Calculated properties

crystal	symmetry	method	result
CrMoN2	#25	PBEsol	formation energy -0.6 eV/atom
Ag2RhRu	#123	PBE	density of states within about 0.2 eV of the Fermi level 1.778 states/eV per atom; mean Fermi velocity 2.418 10⁵ m/s
Al2C4Ta3Ti3	#164	optB88-vdW	density of states within about 0.4 eV of the Fermi level 0.295 states/eV per atom
BN3ScY	#156	r2SCAN	hole mass (harmonic mean over directions) 0.414 m_e